DFT results

With r2SCAN shifted to the HSE06 gap, we obtain for CuB2S4O16 (P-1) a refractive index n (λ → ∞) of 1.57, an ε<sub>inf</sub> of 2.47, a n(589 nm) of 1.58, an optical anisotropy Δn in the long-wavelength limit of 0.034, a birefringence at 589 nm of 0.038 and an Abbe's number of 77.

With r²SCAN, we obtain for Ba3Si2 (P43212) an atomic volume of 33.8 Å³ per atom.

With r²SCAN, we obtain for L21 MnCo<sub>2</sub>Sb a 11 component of the elastic stiffness tensor in Voigt notation of 264 GPa, a 12 component of the elastic stiffness tensor in Voigt notation of 141 GPa and a 44 component of the elastic stiffness tensor in Voigt notation of 115 GPa.

Calculations on monoclinic YTb<sub>2</sub>SmN<sub>4</sub> (P2/m) with r²SCAN yield a hole effective mass along [010] of 0.46 mₑ, a m*<sub>h</sub> (∥ [101]) of 0.47 mₑ and a m*<sub>h</sub> (∥ [10−1]) of 0.54 mₑ.